DFT results

Compound, Space group, measured, Method, Remark, Formation energy [eV per atom]
Cd2ZnHg3S5Te, P1, -, HSE, -, -0.5
NaO, Cmce, Na2O2 (P-62m): formation enthalpy = -510.9 kJ/mol (298 K), r²SCAN, -, -1.2
ScPtNiGa, P63mc, -, SOGGA, doubtful: it includes the strain energy of another functional's geometry, -0.8
Ta3NbW5, Imm2, -, r2SCAN+D3(BJ)-ATM, -, -0.1
SrCaMgAsSb, Cmc21, -, LDA, doubtful: it includes the strain energy of another functional's geometry, -1.0
Ti6AlPb, P-3m1, -, vdW-DF3-opt1, doubtful: it includes the strain energy of another functional's geometry, -0.2
Hf3ZrSn2S4Se8, Cm, -, MACE-MPA-0+D3(BJ) (machine-learned potential), -, -1.1
Ca3Ni4Si4N3, I4/mmm, -, LDA, doubtful: it includes the strain energy of another functional's geometry, -1.0
La2AuGe, P4/mmm, -, BLYP, doubtful: it includes the strain energy of another functional's geometry, -0.7
Cu3AgSi2Se6, P1, -, r²SCAN, -, -0.3
Y2SSe2, Immm, -, mBEEF, doubtful: it includes the strain energy of another functional's geometry, -2.2
MgPb4Se5, C2/m, -, WC, doubtful: it includes the strain energy of another functional's geometry, -0.7
CuHg2AlSe4, I-4, -, GGA-PBEsol, -, -0.4
Ba5Se2S2Te, Cm, -, PET-OMAD-S (machine-learned potential), -, -2.0
SnSSe, C2/c, -, mBEEF, doubtful: it includes the strain energy of another functional's geometry, -0.4
BaSr2Ga2Si2, Immm, -, PET-OMat-S (machine-learned potential), -, -0.5
BaIr2, P4332, -, r²SCAN, -, -0.4
Rb2NaAs, P63/mmc, -, LDA, doubtful: it includes the strain energy of another functional's geometry, -0.4
Y2Pt2In, P4/mbm, -, GGA-PBEsol, -, -1.1
InSO3H, P-1, -, GGA-PBEsol, -, -1.0
Ni3Pt5Si8Ge8, I4/mmm, -, HSE, doubtful: it includes the strain energy of another functional's geometry, -0.4
In4P3As, P3m1, -, PET-MAD-S 1.6 (machine-learned potential), -, -0.4
Ca2Cu8SbAs3, Amm2, -, GGA-PBEsol, -, -0.3
PbZn2CdSSe3, Pmm2, -, SCAN+rVV10, -, -0.6